{"formula": "(101)-oriented alpha-cristobalite SiO2 with 4.9 Q3 Si-OH surface sites per nm²", "case": "loss peak (mostly the O-H stretch of weakly hydrogen-bonded OH bonded to Si) in the infrared difference spectrum (after less before, reacting groups only, field normal to the surface, 20 cm-1 line width) of the step O-SiMe3* + BCl3 → O-BCl2* + SiMe3Cl (earlier: SiMe3(NMe2) binds at O-H and loses NMe2 as HNMe2), 1.6 nm² cell", "xc": "r2SCAN+rVV10", "remark": "such values missed their lab check in r2SCAN+rVV10; the product may have lower forms", "vibrational frequency in the harmonic approximation [1/cm]": 3692}